First-principles data

Q: What does r²SCAN ΔSCF on r²SCAN+rVV10 geometries give for a surface Ga atom (bonded to 4 N; 1.7 Å below the surface's top heavy atom; one of 6 alike) of (NH2 + H)/GaN(10-10) (one Ga-NH2 bond per top Ga, one N-H bond per top N) (remark: its lab check passed, but had no case like this)?
A: The Ga 2p3/2 CLS relative to the substrate component is 0.09 eV, the initial-state component of the Ga 2p3/2 binding energy shift with respect to the substrate line is -0.17 eV and the core-hole screening contribution to the Ga 2p3/2 BE shift relative to the substrate signal is 0.26 eV.

Q: What does HSE06 ΔSCF on r²SCAN+rVV10 geometries give for a surface Ga atom (bonded to 3 As, and to C of the adsorbate; 0.1 Å below the adsorbate-free surface's top heavy atom) beside reacted GaMe3 (split into C2H6Ga (on As) and CH3 (on Ga)) on GaAs(110) (clean surface) (adsorbed at an areal density of 0.74/nm²) (remark: its lab check passed, but had no case like this; other products may be lower)?
A: The Ga 2p3/2 CLS relative to the substrate component is -0.41 eV.

Task: estimate the HSE06 ΔSCF on r²SCAN+rVV10 geometries result for a Ga atom (in GaHO; bonded to O, and to 4 O of the surface) of the adsorbed product of the step (O)2GaEt* + H2O → (O)2Ga(OH)* + C2H6 (earlier: GaEt3 binds at O-H and loses Et as C2H6, then the grafted group loses Et as C2H6 to another O-H) on OH-covered β-Ga2O3(010) (terminal hydroxyl density 5.8 nm⁻², bridging hydroxyl density 5.8 nm⁻²) (adsorbed at an areal density of 0.73/nm²) (remark: not checked against measurements; the product may have lower forms).
Answer: core-level Ga 2p3/2 binding-energy shift (relative to Ga bonded to 3 C in gaseous GaEt3) -0.16 eV

Task: estimate the r²SCAN ΔSCF on r²SCAN+rVV10 geometries result for a Ga atom (in C4H10Ga; bonded to 2 C, and to Si of the surface) of reacted GaEt3 (split into C4H10Ga (on Si) and C2H5 (on Si)) on bare Si(100) in the p(2×2) buckled-dimer reconstruction (adsorbed at an areal density of 0.85/nm²) (remark: not checked against measurements; other products may be lower).
Answer: core-level Ga 2p3/2 binding-energy shift (relative to Ga bonded to 3 C in gaseous GaEt3) -0.91 eV, initial-state part of the Ga 2p3/2 shift (relative to Ga bonded to 3 C in gaseous GaEt3) 1.18 eV and final-state (screening) part of the Ga 2p3/2 shift (relative to Ga bonded to 3 C in gaseous GaEt3) -2.09 eV